r²SCAN predicts that half-Heusler MnNiSb in F-43m has a ρ of 7.64 g/cc, a signed distance to the hull of all other phases (positive above) of -119 meV atom⁻¹, an E_coh of 3.84 eV atom⁻¹ and a density of states at the Fermi level of 0.29 per eV per atom. In the lab, it shows a density of 7530 kg/m³ (C1_b half-Heusler).